Computed values

crystal & symmetry & functional & net magnetic moment μ [Bohr magnetons per atom] & experimental value \\
\hline
GeRhU & Pnma & DFT (r2SCAN) & 0.0 & saturation moment per atom 0.13 μB \\
Co$_{5}$Fe & Cmmm & DFT (r2SCAN) & 2.1 & - \\
CrMnO$_{12}$P$_{3}$Ti & R3c & r²SCAN+U & 0.1 & - \\
Sc2ZnIn & Fm-3m & DFT (r2SCAN) & 0.0 & - \\
Ta2Co3Si & P63/mmc & DFT (r2SCAN) & 0.1 & - \\
Cr2SnGeO8 & C2/m & r²SCAN+U & 0.3 & - \\
Sr2LaAl2O7 & I4/mmm & DFT (r2SCAN) & 0.1 & - \\
CoFeNiZn & F$\bar{4}$3m & DFT (r2SCAN) & 1.3 & - \\
MgO$_{6}$PuRh & P$\bar{3}$1c & r²SCAN+U & 0.0 & - \\
AlHfTi$_{2}$ & Cmcm & DFT (r2SCAN) & 0.0 & - \\
Eu$_{4}$Ge$_{4}$O$_{11}$ & Cmm2 & DFT (r2SCAN) & 1.4 & - \\
ScZrCo4 & F-43m & DFT (r2SCAN) & 0.6 & - \\
MnO$_{6}$SbV & Pbcn & r²SCAN+U & 0.6 & - \\
Sc5Ni & C2/m & DFT (r2SCAN) & 0.2 & - \\
C$_{2}$NbV & R$\bar{3}$m & DFT (r2SCAN) & 0.0 & - \\
CoRh$_{5}$Ti$_{6}$ & Cmmm & DFT (r2SCAN) & 0.0 & - \\